Simulation summary

Crystal  System  Theory  Remark  Result
cassiterite (tin dioxide)  point defect C(O), spin magnetic moments of 0 and 1 μB in charge states +4 and +3, respectively, metastable in charge state +3  HISS  it has rearranged away from the named sites; one charge is never the lowest (negative U); the same atoms are lower as another defect; an unsure charge correction; this method missed its lab check  (4+/3+) defect level above the top of the valence band 3.17 eV; (4+/3+) defect level below the bottom of the conduction band 0.88 eV
W–O bond cleavage in WO2(OH)-OWO2OH (a cluster model of WO3) by HF in aqueous solution  with 6 extra explicit water molecules and 1 M etchant, route where the new group first attaches to the metal  ωB97M-V/SMD//B3LYP-D4  this method missed its lab check; the metal has fewer neighbors than in many solids, so may react far more easily than its film; the metal may hold too few waters; ωB97M-V's barriers on metals are below measured ones; forms with a further bridge, which can be much lower, were left out  gas-phase electronic energy term in the Gibbs free energy barrier ΔG‡ at 25 °C 28.8 kJ/mol; implicit solvation term in ΔG‡ (25 °C) 35.9 kJ/mol; ΔZPE term of the free-energy barrier ΔG‡ at 25 °C -4.2 kJ/mol; thermal enthalpy contribution to the Gibbs free energy of activation at 25 °C -3.6 kJ/mol; entropic contribution (−TΔS‡) to the Gibbs free energy of activation at 25 °C 5.5 kJ/mol
formation of V(BCl2O)Cl4 from VOCl3 and BCl3 via gas-phase addition  -  PBE0-D3(BJ)//ωB97X-D3(BJ)  not checked against measurements  relative enthalpy ΔH of the singlet TS in step 1 of 2 at 298 K (separated reactants as zero) 45.0 kJ/mol
BN (boron nitride)  primary B recoil, hexagonal BN structure, atom with 3 N neighbours, 192 atoms at 0 K, lattice from r2SCAN+rVV10, recoil direction [0.37 -1 0.63 0.62] (58° from a bond), passing 0.6 Å from the N atom 4.1 Å along the path, one run with a 39.1 eV recoil  r²SCAN molecular dynamics  -  t(E_pot,max) 56.9 fs; PKA displacement magnitude Δr at maximum E_pot 4.52 angstrom; B–B distance of closest approach in the simulation cell 1.21 angstrom; minimum B–N distance reached in the cell 1.02 angstrom; N–N distance of closest approach in the simulation cell 2.11 angstrom